Simulation summary

EAM (force field) run on Fe8Co3Pt2Ni3 (space group No. 38) finished: VRH shear modulus G = 42.64 GPa, Young's modulus (Voigt–Reuss–Hill average) = 117.0 GPa, Poisson's ratio from the Hill-averaged bulk and shear moduli = 0.372, v_L (polycrystal) = 4.430 km/s, shear sound speed (polycrystalline) = 2.001 km/s, elastic-constant Debye temperature T_D = 296.8 K
MACE-MPA-0 (machine-learned potential) run on TaRuCoNi (space group No. 47) finished: VRH shear modulus G = 118.6 GPa, Young's modulus (Voigt–Reuss–Hill average) = 306.7 GPa, Poisson's ratio from the Hill-averaged bulk and shear moduli = 0.293, v_L (polycrystal) = 5.681 km/s, shear sound speed (polycrystalline) = 3.073 km/s, elastic-constant Debye temperature T_D = 431.9 K